DFT results

formula	symmetry	system	measured	method	remark	result
Al2SSe2	Imm2	-	-	r²SCAN	-	orientationally averaged effective hole mass (harmonic average) 1.251 m₀
CsRb2TaS2Se2	Fmm2	-	-	GGA-PBEsol	-	orientationally averaged effective hole mass (harmonic average) 1.421 m₀; VRH shear modulus G 6.92 GPa; polycrystalline Young's modulus (Hill) 18.19 GPa; highest zone-center phonon frequency of the computed cell 427.6 1/cm; energy of mixing ΔE_mix (reference states: Rb3TaS2Se2 and Cs3TaS2Se2, both in space group Fmm2) -5.512 meV atom⁻¹; ν_H 0.314
ordered Pb4CdTe0.5S1.5Se3	No. 6	-	-	GGA-PBEsol	-	orientationally averaged effective hole mass (harmonic average) 0.245 m₀
AgNCO	No. 11	2D sheet, thickness of 3 layers	-	r2SCAN+D3(BJ)	-	orientationally averaged effective hole mass (harmonic average) 1.482 m₀
In3Ga3Se4Te2	No. 8	2D sheet, thickness of 2 layers	-	LDA	-	orientationally averaged effective hole mass (harmonic average) 2.054 m₀
W3Se4STe	No. 1	-	-	r2SCAN+D3(BJ)	-	orientationally averaged effective hole mass (harmonic average) 0.850 m₀; energy of mixing ΔE_mix (reference states: W3S5Te and W3Se5Te, both in space group Cm) 1.988 meV atom⁻¹
ordered Sc0.25In0.5Al0.25N	No. 6	-	-	rSCAN	-	orientationally averaged effective hole mass (harmonic average) 0.547 m₀
Pt3PdS8	No. 166	-	-	LDA	-	orientationally averaged effective hole mass (harmonic average) 1.110 m₀
SrRhO6I	No. 149	-	-	r²SCAN	-	orientationally averaged effective hole mass (harmonic average) 3.545 m₀
Ag3InTiSe4	P-43m	-	-	WC	-	orientationally averaged effective hole mass (harmonic average) 0.607 m₀
ordered AcOBr0.25Cl0.75	No. 107	-	-	LDA	doubtful	orientationally averaged effective hole mass (harmonic average) 0.910 m₀
LiCuAg2Cl4	No. 121	-	-	PBEsol+U	-	orientationally averaged effective hole mass (harmonic average) 1.463 m₀
Cs4SnPb3Br12	No. 87	-	-	GGA-PBEsol	-	orientationally averaged effective hole mass (harmonic average) 0.167 m₀; energy of mixing ΔE_mix (reference states: CsPbBr3 and CsSnBr3, both in space group P4/mbm) 0.958 meV atom⁻¹
IrSnSe	P21/c	-	-	LDA	-	orientationally averaged effective hole mass (harmonic average) 0.342 m₀
zinc-blende CdTe	F-43m	-	hole mass 0.63 m_e (zincblende, 300 K)	r²SCAN	-	orientationally averaged effective hole mass (harmonic average) 0.206 m₀; highest zone-center phonon frequency of the computed cell 143.7 1/cm
ordered MoTe1.25S0.75	No. 8	-	-	rev-vdW-DF2	-	orientationally averaged effective hole mass (harmonic average) 2.046 m₀; energy of mixing ΔE_mix (reference states: MoS2 and MoTe2, both in space group R3m) 25.78 meV atom⁻¹